First-principles data

[r²SCAN] Ba2Mg4InGe3 (space group P-4m2): density ρ = 4.55 g/cc
[r²SCAN+U] FeTiIrO6 (space group P-31c, trigonal): density ρ = 6.92 g/cc
[r²SCAN] CaMg4Sn3 (space group P4/mmm, tetragonal): density ρ = 3.86 g/cc
[r²SCAN] AgZn3Al3 (space group P63/m) (remark: elastically unstable): density ρ = 5.86 g/cc